First-principles data

formula  case  method  remark  effective correlation energy U (charge +1) [eV]  effective correlation energy U (charge 0) [eV]
one Si atom replacing C in the vicinity of the SiO<sub>2</sub>/4H-SiC(1-100) interface  0.2 Å from interface 2 in a-SiO<sub>2</sub>, coordinated by 1 O and 3 Si  DFT (r2SCAN)  one site in one model; its depth differs with its charge; the same calculation in HSE06 missed its lab check  0.58  2.69